| Formula | Space group | Case | Method | Remark | Result | observed |
|---|---|---|---|---|---|---|
| CaSe | R3m | - | r2SCAN | - | volume per atom 26.6 Å3/atom | - |
| Ga₃TlO₄Cl₄ | #42 | - | evGW@r²SCAN | - | calculated Eg 4.72 eV | - |
| Zr4Mo4Al3Ga | Amm2 | - | HSE06 | - | average DOS within approximately ±0.4 eV of the Fermi level 0.414 states/eV per atom | - |
| ordered Sn₀.₈Si₀.₂S₀.₈Se₁.₂ | #156 | - | GW (G0W0 from r²SCAN) | - | calculated minimum vertical band gap 1.487 eV | - |
| AlCuRhPt | #131 | - | r2SCAN | - | 300 K lattice-scattering resistivity in the basal plane 10.48 μΩ·cm; c-axis electron-phonon resistivity at room temperature 8.864 μΩ·cm; electron-phonon mass enhancement parameter λ 0.131; electronic mean free path ℓ at room temperature 21.38 nm | - |
| ordered ZnTe₀.₇₅Se₀.₂₅ | #215 | - | r2SCAN | - | volume per atom 27.1 Å3/atom | - |
| Al5P3As2 | I-4m2 | - | PBEsol | - | K0 81 GPa | - |
| ordered Sc₀.₅In₀.₅WN₃ | #6 | - | HSE06 | without LO-TO splitting | top zone-centre optical mode 1004 cm⁻¹ | - |
| ZnCuNiSc | #216 | - | r2SCAN | - | E_form -0.32 eV/atom | - |
| Zn₂CdSrSi₂ | #164 | - | BEEF-vdW | - | average DOS within approximately ±0.2 eV of the Fermi level 0.213 states/eV per atom | - |
| YWO4 | C2/c | - | OFR2 | doubtful: it includes the strain energy of another functional's geometry | E_form -2.78 eV/atom | - |
| Y₂Mg | #123 | - | PBEsol | - | volume per atom 28.1 Å3/atom | - |
| ordered Mg₀.₄Cd₀.₂Hg₀.₂Zn₀.₂Se | #8 | in the Mg₂CdHgZnS₅ lattice | r2SCAN | - | calculated Eg 1.83 eV | - |
| BeHg4S4Se | R3m | - | PBEsol | doubtful: differences from other cells or methods may come from unequal k-meshes, smearings or other settings; without LO-TO splitting | top zone-centre optical mode 587 cm⁻¹ | - |
| PtHfSr₂O₆ | #12 | biaxial ε∥ = +3%, (001) plane | r2SCAN | - | first-shell Pt bond distance (max.) 2.026 Å; lattice strain perpendicular to the (001) planes -2.769 % | - |
| Au₄Pt₅ | #139 | - | r2SCAN | - | unit cell dimension a 8.572 Å; unit cell dimension c 3.970 Å; ρ_calc 20.07 g/cm^3; mean NN distance 2.820 Å; average distance between Pt and its 12 nearest neighbours 2.834 Å | - |
| alpha-cristobalite germanium dioxide | - | - | WC | - | E_form -1.61 eV/atom | GeO2 (amorphous): formation enthalpy = -128.3 kcal/mol, or -1.855 eV/atom (298 K, glass) |
| InSb₃Se₄Te₂ | #160 | - | rVV10 | - | volume per atom 29.6 Å3/atom | - |
| SnNi₂Zr₂ | #65 | - | r2SCAN | without LO-TO splitting | top zone-centre optical mode 251 cm⁻¹ | - |
| Ga₅InP₆ | #156 | - | r2SCAN | - | volume per atom 21.1 Å3/atom | - |
| Co₆Ti₄ScLu | #139 | - | LDA | doubtful: it includes the strain energy of another functional's geometry | E_form -0.38 eV/atom | - |
| barium metatantalate (BaTa₂O₆) | #162 | - | PBEsol | without LO-TO splitting | top zone-centre optical mode 759 cm⁻¹ | - |
| Ru₂LaSiAs | #107 | - | PBEsol+DMFT | - | largest long-lived d-shell local moment in the paramagnetic state 0.034 Bohr magnetons; maximum equal-time d-shell moment 1.449 Bohr magnetons; mass enhancement m*/m 1.078 | - |
| SnGeSeTe | P4mm | - | MACE-MPA-0 (machine-learned potential) | without LO-TO splitting | top zone-centre optical mode 161 cm⁻¹ | - |